Simulation summary

When tetragonal CsAuCl3 perovskite (space group I4/mmm) is calculated with r2SCAN+rVV10 shifted to the HSE06 gap, the direct-transition absorption coefficient α(589 nm) is 43 per μm and the theoretical maximum power conversion efficiency of a 0.5 μm thick solar cell from direct absorption is 29.8 %.
We ran r2SCAN + spin-orbit coupling on MnPd6Zn (space group P4/mmm) and found that its magneto-crystalline anisotropy energy density K_MCA is -0.057 MJ/m³ and its magnetic anisotropy energy (MAE) is -0.042 meV per magnetic atom.